- MgZn4S2O3 [Cm]: r2SCAN mean bond length at the O site for 4-fold coordination 2.008 angstrom, mean bond length at the S site for 4-fold coordination 2.314 angstrom